Calculated properties

* chalcopyrite CdGeAs2, start: HSE06: G₀W₀@HSE06 smallest direct quasiparticle gap from G0W0 on top of HSE06 0.52 eV, minimum direct gap minus fundamental gap (G0W0 on HSE06) 0.00 eV; vs measured: band gap 0.53 eV (0 K)
* chalcopyrite GaInSb2, start: HSE06: G₀W₀@HSE06 smallest direct quasiparticle gap from G0W0 on top of HSE06 0.51 eV, minimum direct gap minus fundamental gap (G0W0 on HSE06) 0.00 eV; vs measured: Ga0.5In0.5Sb (alloy, F-43m): band gap 0.43 eV
* orthorhombic Pt2OsSb2As2Te2 (Pca21), start: HSE06: G₀W₀@HSE06 smallest direct quasiparticle gap from G0W0 on top of HSE06 0.55 eV, minimum direct gap minus fundamental gap (G0W0 on HSE06) 0.31 eV
* hexagonal Mg2Ag3AsO6 (P63/mcm), start: HSE06: G₀W₀@HSE06 smallest direct quasiparticle gap from G0W0 on top of HSE06 2.69 eV, minimum direct gap minus fundamental gap (G0W0 on HSE06) 0.00 eV
* monoclinic Be16Mg7N15 (C2/m), start: HSE06: G₀W₀@HSE06 smallest direct quasiparticle gap from G0W0 on top of HSE06 3.71 eV, minimum direct gap minus fundamental gap (G0W0 on HSE06) 0.23 eV
* monoclinic TiZrSe4 (P2/m), start: HSE06: G₀W₀@HSE06 smallest direct quasiparticle gap from G0W0 on top of HSE06 0.89 eV, minimum direct gap minus fundamental gap (G0W0 on HSE06) 0.20 eV
* tetragonal GaTl3Te4 (I-42m), start: HSE06: G₀W₀@HSE06 smallest direct quasiparticle gap from G0W0 on top of HSE06 1.13 eV, minimum direct gap minus fundamental gap (G0W0 on HSE06) 0.54 eV